Computed values

MgRh<sub>4</sub>Se<sub>8</sub> (F-43m, no. 216) by OFR2 => computed electronic band gap 0.00 eV
Sc<sub>5</sub>SiSe<sub>4</sub>(100) surface (I4/m, no. 87), 17.1 Å thin film by HSEsol => electronic density of states near the Fermi level (within about 0.2 eV) 0.341 states/eV per atom
UPdIn(10-10) surface (P-62m, no. 189), 6.2 Å thin film by DFT-PBEsol => surface energy 1.59 J m⁻²
Ta<sub>3</sub>Nb (P4/mmm, no. 123) by DFT (r2SCAN) => electronic density of states near the Fermi level (within about 0.4 eV) 1.279 states/eV per atom